Relaxed structures from a DFT study of TiAl3 (I4/mmm); D022 structure, in shear on (010) along [100]

They can include metastable forms, forms that only their symmetry keeps from distorting, and reference structures, such as a clean host or a free molecule. Many lattices were held, and may come from another functional.

The crystal (TiAl3), relaxed in r2SCAN with its shear strain held at 1.4% and its other strains free:
{"group": "C2/m", "cell": {"a": 5.367, "b": 8.558, "c": 3.821, "beta": 134.58}, "sites": [["Al", "2b", 0, 0.5, 0], ["Al", "4h", 0, 0.25, 0.5], ["Ti", "2a", 0, 0, 0]]}

The crystal (TiAl3), relaxed in r2SCAN with its shear strain held at 3.5% and its other strains free:
{"group": "C2/m", "cell": {"a": 5.316, "b": 8.554, "c": 3.821, "beta": 133.91}, "sites": [["Al", "2b", 0, 0.5, 0], ["Al", "4h", 0, 0.25, 0.5], ["Ti", "2a", 0, 0, 0]]}

The crystal (TiAl3), relaxed in r2SCAN with its shear strain held at 7% and its other strains free:
{"group": "C2/m", "cell": {"a": 5.242, "b": 8.54, "c": 3.82, "beta": 132.66}, "sites": [["Al", "2b", 0, 0.5, 0], ["Al", "4h", 0, 0.2499, 0.5], ["Ti", "2a", 0, 0, 0]]}

The crystal (TiAl3), relaxed in r2SCAN with its shear strain held at 10.5% and its other strains free:
{"group": "C2/m", "cell": {"a": 5.18, "b": 8.522, "c": 3.818, "beta": 131.26}, "sites": [["Al", "2b", 0, 0.5, 0], ["Al", "4h", 0, 0.2499, 0.5], ["Ti", "2a", 0, 0, 0]]}

The crystal (TiAl3), relaxed in r2SCAN with its shear strain held at 14% and its other strains free:
{"group": "C2/m", "cell": {"a": 5.131, "b": 8.503, "c": 3.814, "beta": 129.73}, "sites": [["Al", "2b", 0, 0.5, 0], ["Al", "4h", 0, 0.2498, 0.5], ["Ti", "2a", 0, 0, 0]]}

The crystal (TiAl3), relaxed in r2SCAN with its shear strain held at 17.5% and its other strains free:
{"group": "C2/m", "cell": {"a": 5.096, "b": 8.472, "c": 3.81, "beta": 128.05}, "sites": [["Al", "2b", 0, 0.5, 0], ["Al", "4h", 0, 0.2499, 0.5], ["Ti", "2a", 0, 0, 0]]}

The crystal (TiAl3), relaxed in r2SCAN with its shear strain held at 21% and its other strains free:
{"group": "C2/m", "cell": {"a": 5.07, "b": 8.442, "c": 3.808, "beta": 126.35}, "sites": [["Al", "2b", 0, 0.5, 0], ["Al", "4h", 0, 0.2503, 0.5], ["Ti", "2a", 0, 0, 0]]}

The crystal (TiAl3), relaxed in r2SCAN with its shear strain held at 28% and its other strains free:
{"group": "C2/m", "cell": {"a": 5.058, "b": 8.33, "c": 3.812, "beta": 122.82}, "sites": [["Al", "2b", 0, 0.5, 0], ["Al", "4h", 0, 0.2515, 0.5], ["Ti", "2a", 0, 0, 0]]}

The crystal (TiAl3), relaxed in r2SCAN with its shear strain held at 24.5% and its other strains free:
{"group": "C2/m", "cell": {"a": 5.058, "b": 8.389, "c": 3.809, "beta": 124.61}, "sites": [["Al", "2b", 0, 0.5, 0], ["Al", "4h", 0, 0.2507, 0.5], ["Ti", "2a", 0, 0, 0]]}

The crystal (TiAl3), relaxed in PBEsol with its shear strain held at 1.4% and its other strains free:
{"group": "C2/m", "cell": {"a": 5.362, "b": 8.557, "c": 3.817, "beta": 134.58}, "sites": [["Al", "2b", 0, 0.5, 0], ["Al", "4h", 0, 0.25, 0.5], ["Ti", "2a", 0, 0, 0]]}

The crystal (TiAl3), relaxed in PBEsol with its shear strain held at 3.5% and its other strains free:
{"group": "C2/m", "cell": {"a": 5.311, "b": 8.553, "c": 3.817, "beta": 133.91}, "sites": [["Al", "2b", 0, 0.5, 0], ["Al", "4h", 0, 0.25, 0.5], ["Ti", "2a", 0, 0, 0]]}

The crystal (TiAl3), relaxed in PBEsol with its shear strain held at 7% and its other strains free:
{"group": "C2/m", "cell": {"a": 5.237, "b": 8.539, "c": 3.815, "beta": 132.65}, "sites": [["Al", "2b", 0, 0.5, 0], ["Al", "4h", 0, 0.2499, 0.5], ["Ti", "2a", 0, 0, 0]]}

The crystal (TiAl3), relaxed in PBEsol with its shear strain held at 10.5% and its other strains free:
{"group": "C2/m", "cell": {"a": 5.175, "b": 8.52, "c": 3.813, "beta": 131.24}, "sites": [["Al", "2b", 0, 0.5, 0], ["Al", "4h", 0, 0.2497, 0.5], ["Ti", "2a", 0, 0, 0]]}

The crystal (TiAl3), relaxed in PBEsol with its shear strain held at 14% and its other strains free:
{"group": "C2/m", "cell": {"a": 5.127, "b": 8.498, "c": 3.809, "beta": 129.69}, "sites": [["Al", "2b", 0, 0.5, 0], ["Al", "4h", 0, 0.2496, 0.5], ["Ti", "2a", 0, 0, 0]]}

The crystal (TiAl3), relaxed in PBEsol with its shear strain held at 17.5% and its other strains free:
{"group": "C2/m", "cell": {"a": 5.092, "b": 8.469, "c": 3.803, "beta": 128.0}, "sites": [["Al", "2b", 0, 0.5, 0], ["Al", "4h", 0, 0.2496, 0.5], ["Ti", "2a", 0, 0, 0]]}

The crystal (TiAl3), relaxed in PBEsol with its shear strain held at 21% and its other strains free:
{"group": "C2/m", "cell": {"a": 5.067, "b": 8.439, "c": 3.798, "beta": 126.26}, "sites": [["Al", "2b", 0, 0.5, 0], ["Al", "4h", 0, 0.2498, 0.5], ["Ti", "2a", 0, 0, 0]]}

The crystal (TiAl3), relaxed in PBEsol with its shear strain held at 28% and its other strains free:
{"group": "C2/m", "cell": {"a": 5.052, "b": 8.353, "c": 3.785, "beta": 122.52}, "sites": [["Al", "2b", 0, 0.5, 0], ["Al", "4h", 0, 0.251, 0.5], ["Ti", "2a", 0, 0, 0]]}

The crystal (TiAl3), relaxed in PBEsol with its shear strain held at 24.5% and its other strains free:
{"group": "C2/m", "cell": {"a": 5.052, "b": 8.401, "c": 3.791, "beta": 124.42}, "sites": [["Al", "2b", 0, 0.5, 0], ["Al", "4h", 0, 0.2502, 0.5], ["Ti", "2a", 0, 0, 0]]}

The crystal (TiAl3), relaxed in RPBE with its shear strain held at 1.4% and its other strains free:
{"group": "C2/m", "cell": {"a": 5.439, "b": 8.675, "c": 3.872, "beta": 134.59}, "sites": [["Al", "2b", 0, 0.5, 0], ["Al", "4h", 0, 0.25, 0.5], ["Ti", "2a", 0, 0, 0]]}

The crystal (TiAl3), relaxed in RPBE with its shear strain held at 3.5% and its other strains free:
{"group": "C2/m", "cell": {"a": 5.387, "b": 8.671, "c": 3.872, "beta": 133.92}, "sites": [["Al", "2b", 0, 0.5, 0], ["Al", "4h", 0, 0.25, 0.5], ["Ti", "2a", 0, 0, 0]]}

The crystal (TiAl3), relaxed in RPBE with its shear strain held at 7% and its other strains free:
{"group": "C2/m", "cell": {"a": 5.312, "b": 8.657, "c": 3.872, "beta": 132.67}, "sites": [["Al", "2b", 0, 0.5, 0], ["Al", "4h", 0, 0.2499, 0.5], ["Ti", "2a", 0, 0, 0]]}

The crystal (TiAl3), relaxed in RPBE with its shear strain held at 10.5% and its other strains free:
{"group": "C2/m", "cell": {"a": 5.25, "b": 8.639, "c": 3.871, "beta": 131.28}, "sites": [["Al", "2b", 0, 0.5, 0], ["Al", "4h", 0, 0.2498, 0.5], ["Ti", "2a", 0, 0, 0]]}

The crystal (TiAl3), relaxed in RPBE with its shear strain held at 14% and its other strains free:
{"group": "C2/m", "cell": {"a": 5.202, "b": 8.616, "c": 3.87, "beta": 129.76}, "sites": [["Al", "2b", 0, 0.5, 0], ["Al", "4h", 0, 0.2498, 0.5], ["Ti", "2a", 0, 0, 0]]}

The crystal (TiAl3), relaxed in RPBE with its shear strain held at 17.5% and its other strains free:
{"group": "C2/m", "cell": {"a": 5.167, "b": 8.586, "c": 3.868, "beta": 128.13}, "sites": [["Al", "2b", 0, 0.5, 0], ["Al", "4h", 0, 0.2499, 0.5], ["Ti", "2a", 0, 0, 0]]}

The crystal (TiAl3), relaxed in RPBE with its shear strain held at 21% and its other strains free:
{"group": "C2/m", "cell": {"a": 5.142, "b": 8.552, "c": 3.868, "beta": 126.45}, "sites": [["Al", "2b", 0, 0.5, 0], ["Al", "4h", 0, 0.2502, 0.5], ["Ti", "2a", 0, 0, 0]]}

The crystal (TiAl3), relaxed in RPBE with its shear strain held at 28% and its other strains free:
{"group": "C2/m", "cell": {"a": 5.132, "b": 8.438, "c": 3.876, "beta": 122.95}, "sites": [["Al", "2b", 0, 0.5, 0], ["Al", "4h", 0, 0.2516, 0.5], ["Ti", "2a", 0, 0, 0]]}

The crystal (TiAl3), relaxed in RPBE with its shear strain held at 24.5% and its other strains free:
{"group": "C2/m", "cell": {"a": 5.13, "b": 8.5, "c": 3.872, "beta": 124.74}, "sites": [["Al", "2b", 0, 0.5, 0], ["Al", "4h", 0, 0.2507, 0.5], ["Ti", "2a", 0, 0, 0]]}
